Simulation summary

cubic CaB₆ [Pm3̄m, no. 221], (110) facet, t_film = 8.8 Å
functional: GGA-PBE
surface energy: 2.95 J/m²

hexagonal MgScPtSi [P6₃mc, no. 186], (101̄0) facet, t_film = 11.2 Å
functional: GGA-PBEsol
surface energy: 1.50 J/m²

monoclinic ordered In₀.₅Ga₀.₅P₀.₅As₀.₅ [Cm, no. 8], (010) facet, t_film = 6.2 Å
functional: PET-OMat-S (machine-learned potential)
surface energy: 0.58 J/m²

trigonal AgNiSn₂ [P3̄m1, no. 164], (101̄0) facet, t_film = 10.8 Å
functional: GGA-PBE
surface energy: 0.79 J/m²

orthorhombic CrNiTe₂ [Imm2, no. 44], (010) facet, t_film = 11.4 Å
functional: SevenNet-l3i5 (machine-learned potential)
surface energy: 0.66 J/m²

NiMoP2 [P63/mmc], (11-20) surface, 8.3 Å film
functional: GGA-PBEsol
surface energy: 2.23 J/m²

orthorhombic Y₂O₃ [Pbcn, no. 60], (010) facet, t_film = 11.6 Å
functional: rSCAN
remark: doubtful: it includes the strain energy of another functional's geometry
surface energy: 1.59 J/m²
lab value: Y2O3 (cubic, Ia-3): mean surface energy 1.66 J/m² (surface enthalpy)

hexagonal Na₃Sb [P6₃/mmc, no. 194], (0001) facet, t_film = 14.3 Å
functional: SCAN
remark: doubtful: it includes the strain energy of another functional's geometry
surface energy: 0.30 J/m²

hexagonal HfWN₂ [P6̄m2, no. 187], (112̄0) facet, t_film = 4.4 Å
functional: GGA-PBEsol
surface energy: 2.82 J/m²

rhombohedral ordered Zr₀.₅Ti₀.₅Ge [R3̄m, no. 166], (112̄0) facet, t_film = 5.7 Å
functional: revPBE
remark: doubtful: it includes the strain energy of another functional's geometry
surface energy: 1.64 J/m²

tetragonal Fe₂CoNi [P4/mmm, no. 123], (110) facet, t_film = 4.1 Å
functional: GGA-PBE
surface energy: 1.91 J/m²

RuNi [C2/m], (100) surface, 16.7 Å film
functional: PBE+D2
remark: doubtful: it includes the strain energy of another functional's geometry
surface energy: 3.25 J/m²

polar orthorhombic ZrO₂, (100) facet, t_film = 7.9 Å
functional: GGA-PBE
remark: doubtful: it includes the strain energy of another functional's geometry
surface energy: 1.10 J/m²
lab value: ZrO2 (monoclinic, P21/c): mean surface energy 1.9 J/m² (surface enthalpy, derived from calorimetric data)

monoclinic Fe₄Ni₃ [C2/m, no. 12], (110) facet, t_film = 3.9 Å
functional: RPBE
remark: doubtful: it includes the strain energy of another functional's geometry
surface energy: 2.28 J/m²

L21 LuAu₂In, (110) facet, t_film = 9.8 Å
functional: GGA-PBEsol
remark: doubtful: it includes the strain energy of another functional's geometry
surface energy: 1.35 J/m²

B31 RhGe, (100) facet, t_film = 8.5 Å
functional: MACE-MPA-0 (machine-learned potential)
surface energy: 1.64 J/m²

TaNbN2 [P-6m2], (11-20) surface, 4.4 Å film
functional: GGA-PBEsol
surface energy: 2.81 J/m²

HfZrN2 [P-6m2], (11-20) surface, 9.4 Å film
functional: GGA-PBE
remark: doubtful: it includes the strain energy of another functional's geometry
surface energy: 2.57 J/m²

NiAs-type PtSn [P6₃/mmc, no. 194], (101̄0) facet, t_film = 7.1 Å
functional: WC
remark: doubtful: it includes the strain energy of another functional's geometry
surface energy: 1.14 J/m²

trigonal Si₂CGe [P3m1, no. 156], (112̄0) facet, t_film = 5.2 Å
functional: GGA-PBE
surface energy: 0.56 J/m²

geikielite (MgTiO₃) [R3̄, no. 148], (0001) facet, t_film = 18.7 Å
functional: SevenNet-l3i5 (machine-learned potential)
surface energy: 1.58 J/m²

NiAs-type MoN [P6₃/mmc, no. 194], (101̄0) facet, t_film = 7.5 Å
functional: DFT-LDA
surface energy: 1.87 J/m²

monoclinic YTaO₄ [P2₁, no. 4], (100) facet, t_film = 5.2 Å
functional: GGA-PBE
surface energy: 0.96 J/m²

orthorhombic PtPdSi₂ [Pmn2₁, no. 31], (010) facet, t_film = 5.6 Å
functional: r²SCAN
remark: doubtful: it includes the strain energy of another functional's geometry
surface energy: 1.63 J/m²

tetragonal HfSiO₄ [I4̄m2, no. 119], (100) facet, t_film = 7.5 Å
functional: SevenNet-0+D3(BJ) (machine-learned potential)
surface energy: 0.84 J/m²

MoO2 [Fd-3m], (001) surface, 4.1 Å film
functional: BLYP
surface energy: 0.24 J/m²

tetragonal Co₃Pd₂ [I4/mmm, no. 139], (110) facet, t_film = 3.7 Å
functional: MACE-MPA-0 (machine-learned potential)
surface energy: 1.77 J/m²

trigonal TaGeSi [P3₂12, no. 153], (0001) facet, t_film = 6.7 Å
functional: PET-MAD-S 1.6 (machine-learned potential)
surface energy: 1.99 J/m²

MoSi3C4 [P3m1], (11-20) surface, 4.7 Å film
functional: vdW-DF-C09
remark: doubtful: it includes the strain energy of another functional's geometry
surface energy: 2.81 J/m²

galena (PbS), (001) facet, t_film = 8.8 Å
functional: GGA-PBEsol
surface energy: 0.32 J/m²

monoclinic InGa₂P₂As [Cm, no. 8], (010) facet, t_film = 4.0 Å
functional: r²SCAN
surface energy: 0.60 J/m²

monoclinic Ni₃Se₄, (001) facet, t_film = 15.8 Å
functional: SevenNet-l3i5 (machine-learned potential)
surface energy: 0.66 J/m²